Crystal  Symmetry  Functional  Shortest distance from Ta to another atom [Å]
tantalum(IV) oxide (TaO$_{2}$)  No. 14  r²SCAN  1.948